DFT results

Calculations on an In$_\text{Pd}$ center in Pd$_{2}$Si (dipalladium silicide) in P-62m (lowest of the nonequivalent sites, elemental-reference or zero-vacancy-energy bounds for the rich limits, equilibrium with other compounds disregarded) with optB86b-vdW on r2SCAN geometries (remark: not checked against measurements) yield a solution energy of In under Pd-rich conditions, relative to bulk In of 1.26 eV and a solution energy of In under Si-rich conditions, relative to bulk In of 0.25 eV.

Calculations on a Zn$_\text{N}$ center in MoN (molybdenum mononitride) in Pnma with r²SCAN (remark: not checked against measurements; the perfect host can distort, which makes this less sure) yield a solution energy of Zn relative to bulk Zn and N$_{2}$ of 5.68 eV.

Calculations on a Be$_\text{Si}$ center in NbSi$_{2}$ (niobium disilicide) in P6$_{2}$22 (chemical potentials bounded by the elemental phases or spontaneous vacancy formation, competing compounds not considered) with PBEsol on r2SCAN geometries (remark: not checked against measurements) yield a solution energy of Be under Nb-rich conditions, relative to bulk Be of -0.01 eV and a solution energy of Be under Si-rich conditions, relative to bulk Be of 0.97 eV.

Calculations on a Pt$_\text{N}$ center in Nb$_{2}$N (niobium subnitride) in P-31m (lowest of the nonequivalent sites, elemental-reference or zero-vacancy-energy bounds for the rich limits, equilibrium with other compounds disregarded) with r²SCAN (remark: not checked against measurements) yield a solution energy of Pt under Nb-rich conditions, relative to bulk Pt of 3.58 eV and a solution energy of Pt under N-rich conditions, relative to bulk Pt of 6.73 eV.

Calculations on Be on Si's site in TiSi2 in Fddd with r²SCAN (remark: not checked against measurements) yield a solution energy of Be relative to bulk Be and bulk Si of 1.10 eV.

With PBEsol on r2SCAN geometries, we obtain for an extra In atom in amorphous TiN (relaxed from the largest voids, mean over sites) (remark: not checked against measurements; a learned potential made the glass; the glass settled further at some sites) a formation energy in the In-rich limit (bulk In reference) of 1.44 eV.

Calculations on a P$_\text{i}$ center in TiAlN$_{2}$ in I4$_{1}$/amd (minimum-energy configuration, P uptake from P2 gas) with RPBE on rescaled r2SCAN geometries (remark: not checked against measurements; the small cell strains the interstitial, raising its energy) yield an energy of solution ΔE$_{sol}$ (ZPE not included) of 6.27 eV and an energy of solution corrected for zero-point vibrations using r2SCAN frequencies of 6.33 eV.

With r2SCAN on r2SCAN+rVV10 geometries, we obtain for one NH3 molecule in non-crystalline GeSe$_{2}$ (guest in the most stable position of one cell, its centre 2.51 Å from the nearest atom of the empty glass, nearest guest–host pair N–Se at 2.71 Å) (remark: not checked against measurements; a learned potential made the glass; counted from a lower form of the glass) an energy of solution from the gas phase (negative if energetically favourable) of -0.45 eV.